First-principles data

With PBEsol on HSE06 geometries, we obtain for a carbon antisite on the silicon site paired with sulfur at the carbon position (C(Si)–S(C)) in 4H-SiC (4H, charge state +1, S = 1/2, hexagonal C and quasi-cubic Si sites, approximately Cs symmetry) a total carbon spin population of 0.66 electrons, a total sulfur spin population of 0.04 electrons and a total silicon spin population of 0.30 electrons.